Compound; System; Functional; Remark; Intrinsic-atomic-orbital (IAO) charge of Al (ground state) [e]
pseudomorphic Al0.25Ga0.75N on GaN(0001); "Al atom (bonded to 4 N at 1.87 to 1.91 Å; 2.3 Å from the defect's centre; 0.9 Å into the Al0.25Ga0.75N from the interface at the N face (000-1) of GaN) at interstitial H (charge +1; 2.3 Å into the Al0.25Ga0.75N from the interface at the N face (000-1) of GaN) in a stack"; HSE06; "one small model of the interface; the alloy is an ordered stand-in"; 1.10
amorphous Al2O3 on amorphous InGaZnO4; "Al atom (bonded to 4 O at 1.70 to 1.84 Å; 3.0 Å from the defect's centre; 1.9 Å into the amorphous Al2O3 from the interface) at an O vacancy with added S (charge +2; 0.7 Å into the amorphous InGaZnO4 from the interface) in a stack"; HSE06; "one small model of the interface; includes a wider rearrangement of the stack; atoms move off their sites"; 1.34
Si₃N₄ on polar Al₀.₂₅Ga₀.₇₅N surfaces; "Al atom (bonded to 4 N at 1.87 to 1.93 Å; 2.0 Å from the defect's centre; 3.1 Å into the Al0.25Ga0.75N from the interface at the N face (000-1) of Al0.25Ga0.75N) at interstitial H (charge +1; 5.1 Å into the Al0.25Ga0.75N from the interface at the N face (000-1) of Al0.25Ga0.75N) in a stack"; HSE06; one small model of the interface; 1.06